Q: What does MACE-MPA-0 (machine-learned potential) give for a Va(Hf)^0 center in a sheet of HfZrNbS6 (relative to the pure elements, supercell of 36 atoms)?
A: The energy of formation is 6.3 eV.